DFT results

According to BLYP, VNbO₄ (space group Cmmm) has a magnetic moment of 0.3 μ_B/atom.

At the GGA-PBE level, Ru substituting for Al in A15 Mo3Al (space group Pm-3n) (1 in 8) shows a DOS within ~0.4 eV of EF of 0.624 states/eV per atom.

According to GGA-PBEsol, rock-salt HoS has a DOS within ~0.2 eV of EF of 8.094 states/eV per atom, an average Fermi velocity of 0.324 10⁵ m/s, a spin polarization P close to the Fermi level of -97.23 % and a highest spin magnetic moment among all atomic sites of 3.408 Bohr magnetons.

At the HSE level, the (10-11) surface of R8 Si (space group R-3) (19.8 Å film, hydrogen-capped) shows a calculated Eg of 0.6 eV. In the lab, bulk Si (phase not stated) shows a band gap of 1.12 eV (indirect, intrinsic).

According to EAM (force field), the (110) surface of B2 MgAu (space group Pm-3m) (4.6 Å film) has a γ_surf of 0.4 J m⁻².

According to rev-vdW-DF2, a nanosheet of Si₃H (space group P3̄m1) (1-layer-thick film) has an EA of 3.9 eV.

At the r2SCAN+SOC level, SnSi₃Ge₄ (space group P4̄3m) (remark: doubtful: it includes the strain energy of another functional's geometry) shows a ΔE_mix vs. F4̄3m SiGe and F4̄3m SnGe of 41.63 meV/atom.

At the vdW-DF-cx level, the NbW₂(100) surface (space group Fmmm) (6.4 Å thick film) shows a DOS within ~0.2 eV of EF of 1.223 states/eV per atom.

According to HSE, a nanosheet of Ga₃Te₂Se has an EA of 3.2 eV.

According to GGA-PBEsol, the SnGeTe₂(010) surface (space group Cm) (8.6 Å thick film) has an EA of 4.1 eV.

At the GGA-PBE level, the Hg₂AsI(112̄0) surface (space group R3m) (4.4 Å thick film) shows an EA of 3.4 eV.

At the PET-OMat-S (machine-learned potential) level, ScIn2Al3N6 (space group P31m) shows a formation energy of -0.9 eV per atom.